DFT results

compound	system	method	remark	centroid of the majority-spin V d resonance in the valence band relative to E_VBM [eV]	bottom of the majority-spin V d level in the valence band (above the valence band edge) [eV]	majority-spin V d level top in the VB, measured from the VBM [eV]	percentage filling of the majority-spin V-d level within the valence band [%]	share on V of the majority-spin V d level in the valence band [%]
1.56 at.% V-substituted Si (Fd-3m, impurity density 7.7×10²⁰ cm⁻³)	periodic array of neutral dopants, at the undoped r2SCAN lattice, no spin-orbit coupling	LAK on r²SCAN geometries	not checked against measurements	-0.96	-1.29	-0.44	100	34